| crystal | case | functional | atomic-sphere-projected spin magnetic moment of the fluorine at 7.41 fs into the trajectory [Bohr magnetons] | atomic-sphere-projected spin magnetic moment of the fluorine at 16.27 fs into the trajectory [Bohr magnetons] | atomic-sphere-projected spin magnetic moment of the fluorine at 25.51 fs into the trajectory [Bohr magnetons] | atomic-sphere-projected spin magnetic moment of the fluorine at 39.66 fs into the trajectory [Bohr magnetons] | atomic-sphere-projected spin magnetic moment of the fluorine at 56.27 fs into the trajectory [Bohr magnetons] |
|---|---|---|---|---|---|---|---|
| initially bare Mo(110), then modified (added F: 14.3 per nm²) | recoil ejection of F from the surface, kick along the outward normal to the F atom, which has 2 F-Mo bonds to the surface and is outermost, 0.84 nm² cell at 0 K, one trajectory after a recoil of 5.598 eV | r²SCAN molecular dynamics | 0.00 | 0.00 | 0.00 | 0.48 | 0.52 |